{"formula": "LaSc2Zn3", "sg": "No. 123", "xc": "DFT (r2SCAN)", "DOS at the Fermi level [per eV per atom]": 0.83}
{"formula": "HfZr2Zn2", "sg": "No. 127", "xc": "DFT (r2SCAN)", "electron occupation of the 5d subshell per hafnium atom": 3.0, "hafnium 5d band centre (filled states only, Fermi level at zero) [eV]": -1.22, "electron occupation of the 4d subshell per zirconium atom": 3.4, "zirconium 4d band centre (filled states only, Fermi level at zero) [eV]": -1.38, "electron occupation of the 3d subshell per zinc atom": 9.9, "zinc 3d band centre (filled states only, Fermi level at zero) [eV]": -7.10}
{"formula": "YCoSn", "sg": "No. 189", "xc": "DFT (r2SCAN)", "electron occupation of the 5p subshell per tin atom": 3.0, "tin 5p band centre (filled states only, Fermi level at zero) [eV]": -2.71}
{"formula": "KBa2LaF8", "sg": "I-4m2", "xc": "DFT (r2SCAN)", "electron effective mass for density of states calculations [m_e]": 25, "effective density of states in the conduction band at room temperature [cm^-3]": 3.2e+21, "ΔE to next CB [eV]": 0.00, "effective mass of holes [m_e]": 15, "hole density-of-states effective mass [m_e]": 17, "effective density of states at the valence band edge at room temperature [cm^-3]": 1.7e+21}
{"formula": "K3Al2H9", "sg": "No. 194", "xc": "DFT (r2SCAN)", "energy above the convex hull [meV/atom]": 0.0, "energy of cohesion [eV/atom]": 2.50, "density [g/cm^3]": 1.52}
{"formula": "Ta5Cr4Fe", "sg": "No. 123", "xc": "DFT (r2SCAN)", "remark": "metallic, and in good metals electrons carry most of the heat", "bulk-to-shear modulus ratio": 2.33, "speed of longitudinal sound waves [km s⁻¹]": 5.01, "S-wave velocity VS [km s⁻¹]": 2.62, "average sound speed v_avg [km s⁻¹]": 2.93, "θD [K]": 356, "lower limit of lattice thermal conductivity [W/(m·K)]": 0.95}
{"formula": "NbAuGa2", "sg": "P4/mmm", "xc": "DFT (r2SCAN)", "average Bader volume of Nb [Å³]": 15.1, "average Bader volume of Au [Å³]": 20.8, "average Bader volume of Ga [Å³]": 14.5}
{"formula": "Ti3GeC2 MAX phase", "xc": "DFT (r2SCAN)", "real part of the relative permittivity at 633 nm": 3.9, "imaginary permittivity ε″ at 633 nm": 20}
{"formula": "SrWON2", "sg": "No. 29", "xc": "r2SCAN + SOC", "valence-band spin splitting [meV]": 0.00, "conduction band spin-splitting energy [meV]": 66, "linear spin-splitting coefficient of the conduction band [eV Å]": 0.41}
{"formula": "KV3Sb5", "sg": "P6/mmm", "xc": "r2SCAN+rVV10", "perceptual lightness L*": 70, "a* coordinate in CIELAB color space": 2, "CIELAB yellow-blue coordinate b*": 1, "C* value in CIELAB color space": 2}
{"formula": "CaLaSn4", "sg": "No. 63", "xc": "DFT (r2SCAN)", "Bader partial charge averaged over Ca sites [e]": 1.35, "Bader partial charge averaged over La sites [e]": 1.36, "Bader partial charge averaged over Sn sites [e]": -0.68}
{"formula": "Ca2Rh3P2", "sg": "No. 12", "xc": "DFT (r2SCAN)", "NN Rh–P separation [Å]": 2.31, "NN Ca–P separation [Å]": 2.88}